Formula; Space group; Case; Method; Remark; Change in net magnetic moment per vacancy [μB]
ScAu2In; Fm-3m; neutral In vacancy; r²SCAN; -; 0.00
ordered Hg0.25Zn0.75O; Pm; neutral v_O defect; r²SCAN; -; 0.00
NiZr(BO3)2; R-3; neutral O vacancy; r2SCAN+U; -; 0.00
LaRhGe; Pnma; neutral v_La defect; r²SCAN; -; 0.00
YIrO4; P21/c; neutral O vacancy; r²SCAN; -; 1.86
AgHg2AlSe4; I-4; neutral v_Hg defect; r2SCAN+rVV10; -; 0.00
GaCrO3; R-3; neutral v_Ga defect; r²SCAN; -; 1
simonite (TlHgAs3S6); -; neutral v_As defect; r2SCAN+rVV10; -; 1
AgCd2GaSe2S2; Cm; neutral v_Se defect; r2SCAN+rVV10; -; 0.00
RbYTe2; P63/mmc; neutral v_Te defect; r2SCAN+rVV10; -; 0.00
Cd3IrO6; R-3; neutral O vacancy; r²SCAN; -; 2
Mg2VN3; Cmc21; neutral Va_N defect; r²SCAN; -; 1
delafossite silver indium oxide; -; neutral v_O defect; HSE06; -; 0.00
Pr2CrN3; Immm; neutral N vacancy; r2SCAN+rVV10; 4f moments left out; 3.96
In3Te2Se2; C2/m; neutral v_In defect; r2SCAN+rVV10; -; 0.00
CuZn2GaTe4; I-42m; neutral Te vacancy; r2SCAN+rVV10; -; 0.00
CdZr4N3; P63/mmc; neutral v_N defect; r²SCAN; -; 0.00
silver metasilicate; P212121; neutral v_O defect; r²SCAN; -; 0.00
TlBiTe2; R-3m; neutral Tl vacancy; r2SCAN+rVV10; -; 0.00
Bi10Te3; R-3m; neutral v_Bi defect; r2SCAN+rVV10; -; 0.00
GdFe2Si2; I4/mmm; neutral v_Fe defect; r²SCAN; -; -2.75
AgIn3As2Te2; P-4m2; neutral Te vacancy; r2SCAN+rVV10; -; 0.00
MgGa3As3Te; R3m; neutral v_Te defect; r2SCAN+rVV10; -; 0.00
pyrochlore Cd2Ru2O7; -; neutral v_O defect; r²SCAN; -; 0.00